Compound  Symmetry  Case  experiment  Theory  Result
In16Ge15OsTe48  P31m  -  -  r2SCAN+rVV10  volumetric mass density 6.03 g cm⁻³; formation energy ΔEcp relative to the most competing phases 29 meV/atom; cohesive energy 3.14 eV atom⁻¹
Al₃CuSc₃Ge₂  P6̄2m  -  -  DFT (r2SCAN)  volumetric mass density 4.56 g cm⁻³; formation energy ΔEcp relative to the most competing phases -32 meV/atom; cohesive energy 4.52 eV atom⁻¹; density of states at the Fermi level 0.43 per eV per atom
Ca8In16O31Te  R3m  no spin  -  r2SCANh  volumetric mass density 5.71 g cm⁻³
K3ReN3  P21/c  -  -  DFT (r2SCAN)  volumetric mass density 4.18 g cm⁻³; formation energy ΔEcp relative to the most competing phases -38 meV/atom; cohesive energy 3.96 eV atom⁻¹
MgTe  Fm3̄m  -  MgTe (phase not stated): cohesive energy 2.96 eV per atom (heats of formation); MgTe (wurtzite, P63mc): density 3.85 g/cm³  DFT (r2SCAN)  volumetric mass density 4.79 g cm⁻³; formation energy ΔEcp relative to the most competing phases 75 meV/atom; cohesive energy 2.97 eV atom⁻¹
Ta₃Pb₅O₁₂F  P6₃/m  -  -  DFT (r2SCAN)  volumetric mass density 8.14 g cm⁻³; formation energy ΔEcp relative to the most competing phases 145 meV/atom; cohesive energy 5.68 eV atom⁻¹
FeMn₂  I4/mmm  -  -  DFT (r2SCAN)  volumetric mass density 7.06 g cm⁻³; formation energy ΔEcp relative to the most competing phases 50 meV/atom; cohesive energy 3.66 eV atom⁻¹; density of states at the Fermi level 0.72 per eV per atom
AlTiHf  P3̄m1  -  -  DFT (r2SCAN)  volumetric mass density 7.62 g cm⁻³; formation energy ΔEcp relative to the most competing phases 71 meV/atom; cohesive energy 5.17 eV atom⁻¹; density of states at the Fermi level 0.54 per eV per atom
Hf₃CaN₄  Pm3̄m  -  -  DFT (r2SCAN)  volumetric mass density 10.93 g cm⁻³; formation energy ΔEcp relative to the most competing phases 95 meV/atom; cohesive energy 6.82 eV atom⁻¹; density of states at the Fermi level 0.18 per eV per atom
MoTlF₄  C2/c  -  -  r2SCAN+U  volumetric mass density 6.33 g cm⁻³; formation energy ΔEcp relative to the most competing phases -13 meV/atom
Sn₂Hg₃Ag₄Se₉  P1  -  -  r2SCAN+rVV10  volumetric mass density 6.79 g cm⁻³; formation energy ΔEcp relative to the most competing phases 28 meV/atom; cohesive energy 2.81 eV atom⁻¹
Ti2CN  R-3m  -  -  r2SCAN+rVV10  volumetric mass density 5.19 g cm⁻³; formation energy ΔEcp relative to the most competing phases 8 meV/atom; cohesive energy 7.14 eV atom⁻¹; density of states at the Fermi level 0.33 per eV per atom